DFT results

formula & space group & system & theory & remark & surface energy [J/m2] & experiment \\
\hline
copper oxide (CuO) & P4$_{2}$/mmc, no. 131 & (101) slab, film thickness 10.3 Å & WC & - & 1.0 & - \\
fergusonite YNbO$_{4}$ & - & (110) slab, film thickness 9.5 Å & PBE & doubtful: it includes the strain energy of another functional's geometry & 1.0 & - \\
tantalum carbide (TaC) & P6$_{3}$/mmc, no. 194 & (11$\bar{2}$0) slab, film thickness 7.4 Å & PBEsol & doubtful: it includes the strain energy of another functional's geometry & 2.6 & TaC (phase not stated): mean surface energy = 1.29 J/m² (1373 K) \\
B2 MgRh & - & (110) slab, film thickness 8.7 Å & PBEsol & - & 1.7 & - \\
TiSiC$_{2}$ & P6$_{3}$mc, no. 186 & (11$\bar{2}$0) slab, film thickness 4.8 Å & PET-OMat-S (machine-learned potential) & - & 1.8 & - \\
rock-salt LaSe & Fm$\bar{3}$m, no. 225 & (001) slab, film thickness 18.3 Å & PBE & - & 0.5 & - \\
YScN2 & P4/mmm & (110) surface, 11.8 Å film & MACE-MPA-0 (machine-learned potential) & - & 1.0 & - \\
WC-type NbN & - & (11$\bar{2}$0) slab, film thickness 7.3 Å & PBEsol & - & 3.2 & - \\
TiRu2Al & P4/mmm & (110) surface, 6.4 Å film & PBE & doubtful: it includes the strain energy of another functional's geometry & 2.4 & - \\
Ge$_{3}$STe$_{2}$ & Cm, no. 8 & (010) slab, film thickness 8.1 Å & SevenNet-0 (machine-learned potential) & - & 0.2 & - \\
Ga2AlNAs2 & I-4m2 & (100) surface, 5.7 Å film & PET-OMat-S+D3(BJ) (machine-learned potential) & - & 0.9 & - \\
HfSiO$_{4}$ & P$\bar{4}$2$_{1}$m, no. 113 & (100) slab, film thickness 9.0 Å & r2SCAN & - & 0.6 & - \\